Simulation summary

When TiRh intermetallic [P4/mmm] (-2% biaxial strain in the (001) plane) is calculated with r²SCAN, the D(E) averaged from about 0.2 eV below to about 0.2 eV above EF is 1.095 states/eV per atom, the ⟨vF⟩ is 3.944 10⁵ m/s and the mean in-plane stress σ∥ (positive = tensile) is -5.829 GPa.